- elementary step CCHCHCH(C)O* + * → CCHCHCHO* + C* on Ru(10-11): RPBE//rev-vdW-DF2 (remark: not checked against measurements) reaction energy (each species adsorbed separately) -1.09 eV
- bare m-HfO2(-111) surface, etch step F2(g) → F (on 1 Hf) + F (on 2 Hf) (F2 breaking its F-F bond), surface unit cell of 1.31 nm²: rev-vdW-DF2//r2SCAN+rVV10 (remark: not checked against measurements; other bonds change too) reaction energy (from the separated reactants to the product) -3.18 eV
- reaction O2* → 2 O* on Al-terminated RuAl(100) precovered with 16.7 O per nm², 1.07 nm² surface supercell: optB88-vdW//rev-vdW-DF2 (remark: not checked against measurements; the surface itself rearranges; the layer rearranges into a lower form than its reference; it may split as it lands; the layer has a lower arrangement that the search missed) reaction energy (each species adsorbed separately) -8.08 eV
- the reaction IrCp(CO)* → Ir(CO)* + (Cp)* on Ir(211): optB88-vdW//rev-vdW-DF2 (remark: this method puts whole depositions too far uphill) reaction energy (each species adsorbed separately) -0.44 eV
- reaction Al(C2H5)2(EtCp)* → Al(C2H5)(EtCp)* + C2H5* on Al/Co-terminated CoAl(110): optB88-vdW//rev-vdW-DF2 (remark: this method puts whole depositions too far uphill; the program warned about an electronic state) reaction energy (each species adsorbed separately) -0.30 eV
- decomposition of adsorbed AlH(CH3)Cl to adsorbed AlHCl and adsorbed CH3 on Al/Sc-terminated Al3Sc(111): rev-vdW-DF2 (remark: this method puts whole depositions too far uphill) reaction energy (each species adsorbed separately) 0.09 eV
- bare (111) face of platinum, reaction pyridine → C5H4N* + H* (by C-H scission), 1.07 nm² surface unit cell: rev-vdW-DF2//r2SCAN+rVV10 (remark: not checked against measurements; its electronic state is in doubt) reaction energy (from the separated reactants to the adsorbed products) -1.65 eV
- reaction Mo((CH3)3CN)2(CH3NCH2)(N(CH3)2)* → Mo((CH3)3CN)2(N(CH3)2)* + CH3NCH2* on Mo(111): RPBE//rev-vdW-DF2 (remark: this method puts whole depositions too far uphill) reaction energy (each species adsorbed separately) -2.09 eV